Simulation summary

## triclinic Ba2AsPBr2 in P1, 1/1 superlattice
PBEsol results
V/N: 32.4 Å³/atom

## tetragonal ordered InP0.5As0.5 in P-4m2
PET-MAD-S 1.6+D3(BJ) (machine-learned potential) results
V/N: 26.6 Å³/atom